r2SCAN+rVV10//rev-vdW-DF2 gives the reaction Ru(chd)* → Ru(cyclo[CH2CHCHCHCHCH])* + H* on Ru(10-15) (chd: 1,3-cyclohexadiene) (remark: the same calculation in rev-vdW-DF2 missed its lab check) an activation energy from the adsorbed reactant of 0.31 eV. RPBE//rev-vdW-DF2 predicts that the NH dissociation step (NH* → H* + N*) on IrSi(011) with Si termination in the b < a < c setting has an activation energy from the adsorbed reactant of 1.58 eV. rev-vdW-DF2 gives the loss of one H atom from adsorbed SiH$_{2}$F$_{2}$ to the Ni/Si-terminated NiSi(111) surface, leaving SiHF$_{2}$* and H* (remark: this method missed its lab check) an activation energy from the adsorbed reactant of 0.20 eV and a TS energy vs. gas-phase reactant of -0.07 eV. RPBE//rev-vdW-DF2 predicts that CH$_{2}$NH$_{2}$* → CH$_{2}$* + NH$_{2}$* on Si-terminated NiSi$_{2}$(111) has an activation energy from the adsorbed reactant of 1.08 eV. RPBE//rev-vdW-DF2 predicts that loss of one F atom from adsorbed Al(CH$_{3}$)$_{3}$F to the surface, forming Al(CH$_{3}$)$_{3}$* and F*, on Al-terminated RuAl(100) has an activation energy from the adsorbed reactant of 0.30 eV. rev-vdW-DF2 gives the elementary step Al(C$_{2}$H$_{5}$)Cl* → AlCl* + C$_{2}$H$_{5}$* on θ-CuAl$_{2}$(001) with Al termination (remark: this method missed its lab check) an activation energy from the adsorbed reactant of 0.57 eV. optB88-vdW//rev-vdW-DF2 gives N(CH$_{3}$)$_{2}$* → CH$_{3}$NCH$_{2}$* + H* on Mo(111) (remark: the same calculation in rev-vdW-DF2 missed its lab check) an activation energy from the adsorbed reactant of 0.68 eV. r2SCAN+rVV10//rev-vdW-DF2 predicts that the reaction Pt(CH3)2(cod)* → Pt(cyclo[CH2CH2CHCHCH2CHCHCH])(CH3)2* + H* on Si-terminated PtSi(011) (axes b < a < c) (cod: 1,5-cyclooctadiene) (remark: the same calculation in rev-vdW-DF2 missed its lab check; it probably has a faster way to split) has an activation energy from the adsorbed reactant of 1.46 eV and a TS energy vs. gas-phase reactant of -1.03 eV. optB88-vdW//rev-vdW-DF2 gives the elementary step CH$_{3}$N(CH)N* + * → CH$_{3}$NN* + CH* on Pt(111) (remark: the same calculation in rev-vdW-DF2 missed its lab check) an activation energy from the adsorbed reactant of 0.75 eV. RPBE//rev-vdW-DF2 gives MoO(NH$_{3}$)(OH)* → MoO(H$_{2}$O)(NH$_{2}$)* on the Mo/N-terminated β-Mo$_{2}$N(001) surface (remark: only an estimate, as no saddle converged) an activation energy from the adsorbed reactant of 1.36 eV. optB88-vdW//rev-vdW-DF2 predicts that the SiI(a) → I(a) + Si(a) dissociation step on the Si-terminated (112) facet of tetragonal MoSi$_{2}$ (remark: the same calculation in rev-vdW-DF2 missed its lab check; the surface itself rearranges) has an activation energy from the adsorbed reactant of 0.00 eV. rev-vdW-DF2 predicts that the reaction CH2CH* → CH2C* + H* on Si-terminated MnP-type RhSi(011) (axes b < a < c) (remark: this method missed its lab check) has an activation energy from the adsorbed reactant of 1.25 eV. rev-vdW-DF2 gives the elementary step CH$_{3}$OH* + * → CH$_{3}$* + OH* on Rh(211) (remark: this method missed its lab check; a lower path, on which other bonds change too, may exist) an activation energy from the adsorbed reactant of 1.37 eV and a TS energy vs. gas-phase reactant of 0.55 eV. RPBE//rev-vdW-DF2 predicts that the loss of one I atom from adsorbed CoI$_{2}$ to the Al/Co-terminated CoAl(110) surface, leaving CoI* and I* has an activation energy from the adsorbed reactant of 0.28 eV. r2SCAN+rVV10//rev-vdW-DF2 predicts that bond cleavage in Si$_{3}$H$_{8}$* giving SiH$_{3}$SiH$_{2}$SiH$_{2}$* + H* on Si-terminated C54-TiSi$_{2}$(111) after preadsorption of 10.3 Cl atoms nm⁻² (1.36 nm² cell) (remark: the same calculation in rev-vdW-DF2 missed its lab check on clean surfaces' barriers; the surface itself rearranges; the layer rearranges into a lower form than its reference; an adsorbed state may be short-lived; it may split as it lands; the layer has a lower arrangement that the search missed; counts from the reactant's rearranged layer; the top may be too high, as its layer is in a higher form than the reactant's; may include a further rebuilding of the surface) has an activation energy from the adsorbed reactant of 2.17 eV. RPBE//rev-vdW-DF2 gives the surface step cyclo[C(CH$_{2}$CH$_{3}$)(SiCl)CHCHCHCH]* → cyclo[C(CH$_{2}$CH$_{3}$)(Si)CHCHCHCH]* + Cl* on the Ru/Si-terminated CsCl-type RuSi(110) surface an activation energy from the adsorbed reactant of 0.87 eV. rev-vdW-DF2 gives the elementary step IrO(CH$_{2}$CHCHCH$_{2}$)* + * → IrO* + CH$_{2}$CHCHCH$_{2}$* on Ir(211) (remark: this method missed its lab check; the barrier may be far too high, as the path may not begin at the reactant's lowest pose) an activation energy from the adsorbed reactant of 0.50 eV. r2SCAN+rVV10//rev-vdW-DF2 gives the reaction AlH3F* → AlH2F* + H* on Al-terminated γ-TiAl(110) (remark: the same calculation in rev-vdW-DF2 missed its lab check; a bond is so stretched that an adsorbate may be little more than its pieces; the slab's lower magnetic state isn't used) an activation energy from the adsorbed reactant of 0.25 eV. RPBE//rev-vdW-DF2 predicts that loss of one H atom from adsorbed CH$_{3}$CH to the surface, forming CH$_{2}$CH* and H*, on Si-terminated TaSi$_{2}$(10$\bar{1}$2) has an activation energy from the adsorbed reactant of 0.79 eV. optB88-vdW//rev-vdW-DF2 predicts that the loss of one H atom from adsorbed CH$_{3}$CH$_{2}$CH$_{2}$CH$_{2}$ to the Co/Si-terminated CoSi(100) surface, leaving CH$_{3}$CH$_{2}$CH$_{2}$CH* and H* (remark: the same calculation in rev-vdW-DF2 missed its lab check) has an activation energy from the adsorbed reactant of 0.57 eV. rev-vdW-DF2 predicts that SiH$_{3}$N(CH$_{3}$)$_{2}$* → N(CH$_{3}$)$_{2}$* + SiH$_{3}$* on Si-terminated Mo$_{3}$Si(110) (remark: this method missed its lab check; the barrier may be too low, as DFT didn't follow the whole path) has an activation energy from the adsorbed reactant of 1.54 eV and a TS energy vs. gas-phase reactant of -0.73 eV. RPBE//rev-vdW-DF2 predicts that the reaction Al(N(CH3)2)(CH3)2* → Al(CH3)2* + N(CH3)2* on Al-terminated Al3Ti(110) (remark: only an estimate, as no saddle converged; further bonds break past the saddle) has an activation energy from the adsorbed reactant of 0.62 eV and a TS energy vs. gas-phase reactant of 0.16 eV. RPBE//rev-vdW-DF2 predicts that the reaction COH* → OH* + C* on Si-terminated tetragonal WSi2(112) (remark: the surface itself rearranges) has an activation energy from the adsorbed reactant of 1.08 eV. r2SCAN+rVV10//rev-vdW-DF2 gives decomposition of adsorbed Ir(CH$_{2}$CHCH$_{2}$)$_{2}$(CH$_{2}$CHCH) to adsorbed Ir(CH$_{2}$CHCH$_{2}$)$_{2}$ and adsorbed CH$_{2}$CHCH on Al/Ir-terminated IrAl(110) (remark: the same calculation in rev-vdW-DF2 missed its lab check) an activation energy from the adsorbed reactant of 0.65 eV.